Computed values

Calculations on Li3Cr2TiO6 (C2/m) with r2SCAN+U yield a maximum local magnetic moment of 2.39 μB, a magnetisation μ_0M of 0.00 T and an energy advantage of parallel spin alignment over the best alternative arrangement of -44 meV per magnetic atom.
With r2SCAN+U, we obtain for SrMn(AsO4)2 (P-3) a maximum local magnetic moment of 2.60 μB, a magnetisation μ_0M of 0.00 T and an energy advantage of parallel spin alignment over the best alternative arrangement of -1 meV per magnetic atom.
In the lab, TlCo2Se2 (I4/mmm) shows an ordered moment of 0.46 μB (for Co, incommensurate helical structure, moments in ab-plane, neutron diffraction). With DFT-PBEsol, we obtain for TlCo2Se2 (I4/mmm) (remark: the magnetic order is undecided) a maximum local magnetic moment of 0.61 μB, a magnetisation μ_0M of 0.00 T, an abs((N_↑ − N_↓)/(N_↑ + N_↓)) at E_F of 0.0 % and an energy advantage of parallel spin alignment over the best alternative arrangement of 0.0 meV per magnetic atom.
With DFT-r2SCAN, we obtain for HfMnPd2 (I4/mmm) a maximum local magnetic moment of 4.05 μB, a magnetisation μ_0M of 0.00 T, an abs((N_↑ − N_↓)/(N_↑ + N_↓)) at E_F of 0.0 % and an energy advantage of parallel spin alignment over the best alternative arrangement of -42 meV per magnetic atom.
With r2SCAN+U, we obtain for Mn2NF (I-42d) a maximum local magnetic moment of 3.82 μB, a magnetisation μ_0M of 0.00 T and an energy advantage of parallel spin alignment over the best alternative arrangement of -236.3 meV per magnetic atom.
With DFT-r2SCAN, we obtain for Ag2MnO2 (R-3m) a maximum local magnetic moment of 3.00 μB, a magnetisation μ_0M of 0.00 T, an abs((N_↑ − N_↓)/(N_↑ + N_↓)) at E_F of 0.0 % and an energy advantage of parallel spin alignment over the best alternative arrangement of -47 meV per magnetic atom.
Calculations on Sc2Ti2As3 (I213) with DFT-r2SCAN yield a maximum local magnetic moment of 0.10 μB, a magnetisation μ_0M of 0.02 T and an abs((N_↑ − N_↓)/(N_↑ + N_↓)) at E_F of 21 %.
Calculations on Mn2(CO3)(SeO3) (Pc) with r2SCAN+U yield a maximum local magnetic moment of 4.29 μB, a magnetisation μ_0M of 0.00 T and an energy advantage of parallel spin alignment over the best alternative arrangement of -13 meV per magnetic atom.
With r2SCAN+U, we obtain for MoBr3 (Pm-3m) a maximum local magnetic moment of 2.30 μB, a magnetisation μ_0M of 0.00 T and an energy advantage of parallel spin alignment over the best alternative arrangement of -93 meV per magnetic atom.
With DFT-r2SCAN, we obtain for V3Co2Ni3Pt4 (I-4m2) a maximum local magnetic moment of 1.95 μB, a magnetisation μ_0M of 0.27 T, an abs((N_↑ − N_↓)/(N_↑ + N_↓)) at E_F of 23 % and an energy advantage of parallel spin alignment over the best alternative arrangement of 2 meV per magnetic atom.
Calculations on Li2Mn7Bi8 (P-3m1) with r2SCAN+rVV10 yield a maximum local magnetic moment of 4.10 μB, a magnetisation μ_0M of 0.81 T, an abs((N_↑ − N_↓)/(N_↑ + N_↓)) at E_F of 29 % and an energy advantage of parallel spin alignment over the best alternative arrangement of 72.6 meV per magnetic atom.
Calculations on Ca5Mn3O8 (F222) with r2SCAN+U (remark: the magnetic order is undecided) yield a maximum local magnetic moment of 4.30 μB, a magnetisation μ_0M of 0.29 T and an energy advantage of parallel spin alignment over the best alternative arrangement of -11 meV per magnetic atom.
Calculations on RaMnO2 (P21/c) with r2SCAN+U yield a maximum local magnetic moment of 3.86 μB, a magnetisation μ_0M of 0.00 T and an energy advantage of parallel spin alignment over the best alternative arrangement of -142.7 meV per magnetic atom.
With DFT-r2SCAN, we obtain for GdTaIr2Sb2 (I-42d) a maximum local magnetic moment of 7.04 μB, a magnetisation μ_0M of 0.00 T and an energy advantage of parallel spin alignment over the best alternative arrangement of -4 meV per magnetic atom.
With r2SCAN+U+rVV10, we obtain for MoBr2Cl (C2/c) a maximum local magnetic moment of 2.23 μB, a magnetisation μ_0M of 0.34 T and an energy advantage of parallel spin alignment over the best alternative arrangement of 2 meV per magnetic atom.
With DFT-PBE, we obtain for BaLa2CrTe5 (I4/mcm) a maximum local magnetic moment of 3.30 μB, a magnetisation μ_0M of 0.00 T, an abs((N_↑ − N_↓)/(N_↑ + N_↓)) at E_F of 0.0 % and an energy advantage of parallel spin alignment over the best alternative arrangement of 0.0 meV per magnetic atom.